First-principles data

Compound & Symmetry & Case & Method & Remark & Result \\
\hline
La438 & I4/mmm & (001) in-plane biaxial strain of +1% & revPBE & doubtful & density of states within about 0.4 eV of the Fermi level 0.307 states/eV per atom \\
Hf$_{5}$N$_{5}$O$_{2}$ & C2/m & -1.5% uniaxial deformation along [010] & PBEsol & - & density of states within about 0.4 eV of the Fermi level 0.112 states/eV per atom; energy relative to the unstrained cell 4.325 meV/atom; uniaxial stress, positive in tension -8.063 GPa \\
Nb$_{4}$CN$_{3}$ & C2/m & ordered variant in P$\bar{3}$m1 & PBE & - & density of states within about 0.4 eV of the Fermi level 0.307 states/eV per atom; energy relative to the Pmm2 order -2.282 meV/atom \\
W3ReS4Se4 & P3m1 & +2% biaxial strain in the (0001) plane & rev-vdW-DF2 & - & density of states within about 0.4 eV of the Fermi level 0.263 states/eV per atom; energy relative to the unstrained cell 9.237 meV/atom; mean in-plane stress, positive in tension 3.518 GPa \\
La$_{2}$FeAl$_{8}$ & P4/mmm & - & PBE & - & density of states within about 0.4 eV of the Fermi level 0.465 states/eV per atom \\
Fe$_{3}$Co$_{2}$Pd$_{7}$ & P$\bar{4}$m2 & - & RPBE & - & density of states within about 0.4 eV of the Fermi level 0.746 states/eV per atom; spin polarisation near the Fermi level -57.82 %; largest spin moment on one atom 3.224 μB \\
CoNiSi$_{4}$ & Fd$\bar{3}$m & - & PBE & - & density of states within about 0.4 eV of the Fermi level 0.202 states/eV per atom; energy relative to the R-3m order -0.008 meV/atom \\
Li$_{2}$FeO$_{3}$ & C2/m & (001) in-plane biaxial strain of -1% & PBEsol & - & density of states within about 0.4 eV of the Fermi level 0.417 states/eV per atom; largest spin moment on one atom 1.682 μB; energy relative to the unstrained cell 1.653 meV/atom; mean in-plane stress, positive in tension -3.082 GPa \\
CuFe$_{2}$Co$_{2}$Ni$_{7}$ & P$\bar{4}$m2 & [110], [001] shear strain component = +1.12% & PBEsol & - & density of states within about 0.4 eV of the Fermi level 0.992 states/eV per atom; spin polarisation near the Fermi level -55.16 %; largest spin moment on one atom 2.631 μB; energy relative to the unstrained cell 0.630 meV/atom; shear stress 1.725 GPa \\
TiNbVN$_{3}$ & P$\bar{6}$m2 & P$\bar{6}$m2 configuration, 0% heteroatomic pairs & MS2 & - & density of states within about 0.4 eV of the Fermi level 0.436 states/eV per atom \\
chromium disulfide & Fd$\bar{3}$m & AFM, alternating (001) planes & LDA & - & density of states within about 0.4 eV of the Fermi level 0.716 states/eV per atom; largest spin moment on one atom 2.235 μB \\
HfWTi2O8 & P-4m2 & - & PBE & doubtful & density of states within about 0.4 eV of the Fermi level 0.441 states/eV per atom; spin polarisation near the Fermi level 38.34 % \\
Zr$_{2}$WVO$_{8}$ & Cmmm & ε$_{biax}$ = -1.5% in the (001) plane, all other strains zero & PBEsol & - & density of states within about 0.4 eV of the Fermi level 0.459 states/eV per atom; spin polarisation near the Fermi level 73.90 %; largest spin moment on one atom 1.573 μB; energy relative to the unstrained cell 6.808 meV/atom; mean in-plane stress, positive in tension -6.087 GPa \\
Mo3ReS5Se3 & Pm & +2% uniaxial strain along [010], other dimensions held & GFN1-xTB (tight binding) & doubtful: it relaxed to a cell whose proportions differ from the given one's by over 8% & density of states within about 0.4 eV of the Fermi level 0.232 states/eV per atom; energy relative to the unstrained cell 2.918 meV/atom; uniaxial stress, positive in tension 2.499 GPa \\
Y$_{2}$HgP$_{2}$Br$_{2}$ & R3m & - & r2SCAN & doubtful & density of states within about 0.4 eV of the Fermi level 0.112 states/eV per atom \\
Mo$_{3}$TiS$_{5}$Se$_{3}$ & P3m1 & at the lattice parameters of Hf$_{3}$TiS$_{5}$Se$_{3}$ & rVV10 & - & density of states within about 0.4 eV of the Fermi level 0.873 states/eV per atom \\
Hf3V3Al6C10 & P-3m1 & - & PBEsol & - & density of states within about 0.4 eV of the Fermi level 0.238 states/eV per atom \\
FePd$_{2}$Pt & Fmmm & ferromagnetic order & r2SCAN & - & density of states within about 0.4 eV of the Fermi level 0.710 states/eV per atom; spin polarisation near the Fermi level -34.16 %; largest spin moment on one atom 3.478 μB \\
spinel nickel cobaltite & Fd$\bar{3}$m & - & PBE & - & density of states within about 0.4 eV of the Fermi level 0.558 states/eV per atom; spin polarisation near the Fermi level -63.47 %; largest spin moment on one atom 1.283 μB \\
SrTiZn$_{6}$Ge$_{3}$ & P$\bar{6}$ & - & BLYP & - & density of states within about 0.4 eV of the Fermi level 0.405 states/eV per atom \\
BaSr$_{2}$Ge$_{3}$O$_{9}$ & P4/mmm & ε$_{biax}$ = +4.5% in the (110) plane, all other strains zero & r²SCAN+D3(BJ) & - & density of states within about 0.4 eV of the Fermi level 0.206 states/eV per atom \\
monoclinic Nb$_{6}$C$_{5}$ & C2/m & - & PBEsol & - & density of states within about 0.4 eV of the Fermi level 0.340 states/eV per atom \\
Ba$_{3}$Mg$_{2}$Hf$_{3}$Bi$_{10}$ & Amm2 & - & AM05 & - & density of states within about 0.4 eV of the Fermi level 0.617 states/eV per atom \\
Ba$_{4}$Bi$_{3}$ & I$\bar{4}$3d & (111) in-plane biaxial strain of -0.75% & r2SCAN & doubtful & density of states within about 0.4 eV of the Fermi level 0.626 states/eV per atom \\